Calculated properties

Q: What does r2SCAN+rVV10 give for ZrHSeBr (space group R3m)?
A: The single-layer strain on separation from the parent crystal is 0.0 %, the d_interlayer (bulk) is 6.82 Å and the shortest interlayer contact is 3.79 Å.

Task: estimate the r2SCAN+rVV10 result for BaCaN (space group R3m).
Answer: single-layer strain on separation from the parent crystal -0.3 %, d_interlayer (bulk) 7.01 Å and shortest interlayer contact 4.77 Å

Q: What does r2SCAN+rVV10 give for HoErGeBr2 (space group P3m1)?
A: The single-layer strain on separation from the parent crystal is 0.0 %, the d_interlayer (bulk) is 9.74 Å and the shortest interlayer contact is 3.92 Å.

Task: estimate the r2SCAN+rVV10 result for cobalt ditelluride (space group P-3m1).
Answer: single-layer strain on separation from the parent crystal -4.7 %, d_interlayer (bulk) 5.54 Å and shortest interlayer contact 3.62 Å

Q: What does r2SCAN+rVV10 give for YAsOSe2 (space group P4/nmm)?
A: The single-layer strain on separation from the parent crystal is -0.2 %, the d_interlayer (bulk) is 13.96 Å and the shortest interlayer contact is 3.40 Å.

Task: estimate the r2SCAN+rVV10 result for As3Se4 (space group R-3m).
Answer: single-layer strain on separation from the parent crystal -0.4 %, d_interlayer (bulk) 12.01 Å and shortest interlayer contact 3.58 Å

Q: What does r2SCAN+rVV10 give for Zr2PTe2 (space group R-3m)?
A: The single-layer strain on separation from the parent crystal is 0.0 %, the d_interlayer (bulk) is 9.88 Å and the shortest interlayer contact is 3.92 Å.

Q: What does r2SCAN+rVV10 give for Pd2SbTe2 (space group P63/mmc)?
A: The single-layer strain on separation from the parent crystal is -1.1 %, the d_interlayer (bulk) is 7.87 Å and the shortest interlayer contact is 3.41 Å.

Q: What does r2SCAN+rVV10 give for tantalum disulphide (space group P-3m1)?
A: The single-layer strain on separation from the parent crystal is 0.0 %, the d_interlayer (bulk) is 5.95 Å and the shortest interlayer contact is 3.50 Å.

Task: estimate the r2SCAN+rVV10 result for BaSrCu2 (space group P63mc).
Answer: single-layer strain on separation from the parent crystal -0.3 %, d_interlayer (bulk) 8.01 Å and shortest interlayer contact 4.66 Å

Task: estimate the r2SCAN+rVV10 result for Ti5S8 (space group Pm).
Answer: single-layer strain on separation from the parent crystal 0.0 %, d_interlayer (bulk) 11.59 Å and shortest interlayer contact 3.54 Å

Q: What does r2SCAN+rVV10 give for Zr2AsS2 (space group R-3m)?
A: The single-layer strain on separation from the parent crystal is 0.0 %, the d_interlayer (bulk) is 9.04 Å and the shortest interlayer contact is 3.65 Å.